Crystal & System & Method & Result \\
\hline
intermediate minimum on the potential energy surface for the gas-phase ligand exchange MoO$_{2}$F$_{2}$ + TiCl$_{4}$ → MoO$_{2}$ClF + TiCl$_{3}$F & S = 0, new bonds formed and old bonds not yet broken & ωB97X-D3(BJ) & length of the Mo–F bond that is cleaved in the reaction 2.05 Å; bond order (Mayer) of the Mo–F bond broken on going from reactants to products 0.35; length of the Ti–Cl bond that is cleaved in the reaction 2.39 Å; bond order (Mayer) of the Ti–Cl bond broken on going from reactants to products 0.64; r_Mo–Cl (bond formed during the reaction) 2.50 Å; Mayer bond index of the Mo-Cl bond that the reaction creates 0.55 \\
activated complex through which MoO$_{2}$F$_{2}$ and SiH$_{2}$I$_{2}$ exchange ligands in the gas phase to form MoO$_{2}$FI and SiH$_{2}$FI & on the S = 0 spin surface & ωB97X-D3(BJ) & r(Mo–F) for the bond being broken 2.22 Å; Mayer bond order for the Mo-F bond being cleaved 0.24; r(Si–I) for the bond being broken 2.70 Å; Mayer bond order for the Si-I bond being cleaved 0.61; interatomic distance R(Mo-I) of the incipient bond 2.70 Å; Mayer bond order of the forming Mo-I bond 0.82 \\
gas-phase ligand exchange MoO2F2 + Al(N(CH3)2)3 → MoO2(N(CH3)2)F + Al(N(CH3)2)2F & - & ωB97X-D3(BJ) & length of the first reactant's molybdenum–fluorine bond undergoing reaction 1.84 Å; Mayer bond order of the first reactant's reacting molybdenum–fluorine bond 0.82; Hirshfeld stockholder charge of the first reactant's molybdenum atom 1.10 e; Al–N interatomic distance for the bond undergoing reaction in the second reactant 1.78 Å; second-reactant Mayer bond order for the Al–N bond that undergoes reaction 1.11; charge on the aluminum centre in the second reactant by Hirshfeld partitioning 0.58 e \\
encounter complex for gas-phase conversion of MoHF$_{5}$ and AlH$_{3}$ into MoH$_{2}$F$_{4}$ and AlH$_{2}$F by ligand exchange & spin singlet & ωB97X-D3(BJ) & length of the Mo–F bond that is cleaved in the reaction 1.91 Å; bond order (Mayer) of the Mo–F bond broken on going from reactants to products 0.62; length of the Al–H bond that is cleaved in the reaction 1.59 Å; bond order (Mayer) of the Al–H bond broken on going from reactants to products 0.95; r_Mo–H (bond formed during the reaction) 3.81 Å; Mayer bond index of the Mo-H bond that the reaction creates 0.00 \\